HSE gives cubic Gd₃GaO (gadolinium gallium oxide) (space group Pm3̄m) (-2.4% axial strain in the [001] direction) (remark: not the ground state) a mean density of states in a window of roughly ±0.2 eV centred on EF of 0.440 states/eV per atom, a degree of spin polarisation around EF of 36.60 %, a largest local spin magnetic moment μ_spin of 7.175 μB, an E(ε) − E(0) of 4.354 meV atom⁻¹ and a uniaxial stress (tension positive) of -2.444 GPa. rSCAN gives orthorhombic AgCuO₂ (silver copper oxide) (space group Pmmm) a mean density of states in a window of roughly ±0.2 eV centred on EF of 0.490 states/eV per atom and a mean carrier speed at the Fermi energy of 3.302 10⁵ m/s. r²SCAN gives rhombohedral B₄AlPSb₄ (space group R3m) a mean density of states in a window of roughly ±0.2 eV centred on EF of 0.129 states/eV per atom. vdW-DF2 gives tetragonal Ag₂CuGeS₄ (space group I4̄) a mean density of states in a window of roughly ±0.2 eV centred on EF of 0.842 states/eV per atom.